compound & system & functional & remark & ¹⁷O quadrupolar coupling constant C_Q [MHz] & asymmetry parameter η of the electric field gradient tensor \\
\hline
a-InGaZnO$_{4}$ at a low density of 5.53 g/cm³ & O atom (bonded to 2 Ga and 1 Zn; 3.26 Å from the defect) at an O vacancy holding one H (charge +1; as H on metal; the missing O was bonded to 1 In, 1 Ga and 1 Zn; nearest metals Ga at 1.7 Å, Zn at 2.0 Å, In at 2.3 Å, Ga at 2.8 Å and Ga at 3.3 Å) & r2SCAN & such values missed their lab check; a learned potential made the glass; includes a lasting rearrangement of the glass; the sign means little, as η is near 1 & -4.50 & 0.93 \\